Simulation summary

Within PBEsol, L12 FePd3 is found to have a magnetic moment of 1.08 μB per atom. Experiment gives it a saturation moment per atom of 1.09 μB (Cu3Au type, 0 K, ordered state).
Within mBEEF, SrSiVBiO8 (space group #143) is found to have a formation energy of -2.21 eV per atom.
SnSi2O4 (space group Pmc21) was studied in HSE06, where its computed band gap equals 0.00 eV.
Ba2Fe13O22 (space group Cmce) was studied in r2SCAN, where its computed band gap equals 0.00 eV.
Within LDA+SOC, Ta3W5 (space group #155) is found to have a density of states within about 0.2 eV of the Fermi level of 0.791 states/eV per atom.
BaCaSbH (space group #186) was studied in PBEsol, where its electron effective mass equals 1.23 electron masses.
Within MS0, Zr3Co8In (space group #156) (spins ferromagnetic) (remark: doubtful: it includes the strain energy of another functional's geometry) is found to have a formation energy of -0.37 eV per atom.
Within EAM (force field), Ti2PtAl3 (space group #65) (remark: doubtful: it relaxed to a cell whose proportions differ from the given one's by over 8%) is found to have a shear modulus (Hill average) of 29.89 GPa, a Young's modulus (Hill average) of 82.13 GPa, a Poisson's ratio (Hill average) of 0.374, a longitudinal speed of sound in a polycrystal of 4.873 km/s, a transverse speed of sound in a polycrystal of 2.188 km/s and an elastic Debye temperature of 288.8 K.
Within MACE-MPA-0 (machine-learned potential), Ti2Cu7 (space group #12) is found to have a lowest optical phonon at the zone centre (negative if imaginary) of 51.91 cm⁻¹.
Within HSE06, Li4Nb4SO7 (space group #8) (+2.25% biaxial strain in the (001) plane) is found to have a computed band gap of 2.03 eV.
VAl2Fe (space group I4/mmm) was studied in TASK, where its computed band gap equals 0.00 eV.
U3Si (space group #140) (+0.8% biaxial strain in the (100) plane) was studied in HSE06, where its computed band gap equals 0.00 eV. In experiments on unstrained U3Si (I4/mcm), the band gap is 0 eV (metallic, no gap).